{"formula": "PtCs2H4", "sg": "P42/mnm", "case": "neutral point defect V_H (site 2 of 2), 28-atom cell", "xc": "PBEsol", "cell spin magnetic moment [μ_B]": 1.001, "max. atomic spin moment m_s [μ_B]": 0.279}
{"formula": "tetragonal BiOBr", "sg": "P4/nmm", "case": "neutral Br vacancy, 24-atom cell", "xc": "r2SCAN+D3(BJ)", "remark": "doubtful: the moment doesn't fit the electron count, so bands are partly filled on this k-mesh", "cell spin magnetic moment [μ_B]": 0.777, "max. atomic spin moment m_s [μ_B]": 0.052}
{"formula": "Ta3N5", "sg": "Cmcm", "case": "Re substituting for Ta (site 2 of 2), 1 in 18", "xc": "r2SCAN+D3(BJ)-ATM", "cell spin magnetic moment [μ_B]": 2, "max. atomic spin moment m_s [μ_B]": 0.879}
{"formula": "Cd3Zn4Te7", "sg": "R3m", "case": "Cu substituting for Cd (site 2 of 3), 1 in 9", "xc": "r²SCAN", "remark": "doubtful: the moment doesn't fit the electron count, so bands are partly filled on this k-mesh", "cell spin magnetic moment [μ_B]": 0.556, "max. atomic spin moment m_s [μ_B]": 0.113}